Computed values

| crystal | symmetry | theory | result |
|---|---|---|---|
| CuAl3As2Se2 | P-4m2, tetragonal | r2SCAN | formation energy -0.68 eV/atom |
| C15 GdCo2 | - | r2SCAN, with independent particles | film's extinction coefficient k at 193 nm 1.98; film's refractive index n at 193 nm 1.25; thickness for an optical density of 3 at 193 nm 56 nm |